First-principles data

At the HSE06 hybrid DFT level, CdMg2O3 [No. 164] shows a theoretical band-gap energy of 3.65 eV.
At the r²SCAN+rVV10 level, the (100) surface of In7AlSb8 [F-43m] shows a surface energy per unit area of 0.69 J m-2.
According to r²SCAN+rVV10, Th4SbTe3 [No. 123] has a formation energy per atom of -1.21 eV atom⁻¹.
According to r²SCAN, from the Fermi surface, MgHf2N3 [Pnma] has a directionally averaged Drude plasma energy of 4.89 eV.
At the r2SCAN meta-GGA level, ZnBaOTe [No. 186] shows a magnetization M of 0.00 Bohr magnetons per atom.
According to r²SCAN+rVV10, Sr2LiGe3 [No. 69] has a mass density of 4.50 g/cc, an energy relative to competing phases of -2 meV/atom, a cohesive energy of 3.61 eV atom⁻¹ and an electronic DOS g(EF) of 0.19 per eV per atom.
According to r2SCAN meta-GGA, Zn2Ba3Ge2 [No. 71] has a mean atomic volume of 31.0 Å³/atom.
According to r²SCAN+U, CaLa4Mo2O12 [C2/m] has a shear modulus μ of 52 GPa and a modulus of elasticity in tension of 138 GPa.
According to Boltzmann equation in r²SCAN, Nb2Ti2BaO6 [No. 139] (temperature: 300) (remark: without scattering by electrons; metallic, and in good metals electrons carry most of the heat; the lattice part leaves out scattering by electrons, so may be too high) has an average κL at 300 K (BTE, r2SCAN) of 6.91 W m-1 K-1, a lattice thermal conductivity along the least conductive direction at 300 K (r2SCAN) of 5.08 W m-1 K-1 and a ratio of the largest to the smallest principal lattice thermal conductivity at 300 K calculated with r2SCAN of 1.54.
According to AMSET, without screening, in r²SCAN+U with spin-orbit coupling, karrooite (MgTi2O5) [Cmcm] (temperature: 300, carriers: holes, doping: 19) has an AMSET hole drift mobility at T = 300 K of 23 cm² V⁻¹ s⁻¹, a thermoelectric power from AMSET for 10¹⁹ holes/cm³ at 300 K of 439 μV/K and an AMSET-calculated p-type power factor maximized over carrier concentration at 300 K of 16.8 μW/(cm K²).
According to HSE06 hybrid DFT, SrNaAs [No. 189] has a magnetization M of 0.00 Bohr magnetons per atom.
According to HSE06 hybrid DFT, strontium indium oxide [No. 14] has a theoretical band-gap energy of 2.72 eV. Experimentally, SrIn2O4 (tunnel structure, Pnma) has a band gap of 3.6 eV.